Computed values

antimonyl iodide (SbOI) (P4/nmm, No. 129) / r2SCAN+D4 / magnetic moment 0.00 μB/atom
Zn₂PCl (P3m1, No. 156) / r2SCAN+rVV10 / magnetic moment 0.00 μB/atom
Na2LiPS4 (I-42m) / r2SCAN+rVV10 / magnetic moment 0.00 μB/atom
LiBeH₂(BH₄) (P1, No. 1) / DFT (PBE) / magnetic moment 0.00 μB/atom
Pt₄Cu₄Zn (I4/mmm, No. 139) / r2SCAN meta-GGA / magnetic moment 0.00 μB/atom
CdIn₄I₆ (P4/mnc, No. 128) / r2SCAN+rVV10 / magnetic moment 0.00 μB/atom
SrAlHO₂ (P4/mmm, No. 123) / r2SCAN meta-GGA / magnetic moment 0.00 μB/atom
LiMo2B6 (P6/mmm) / r2SCAN meta-GGA / magnetic moment 0.00 μB/atom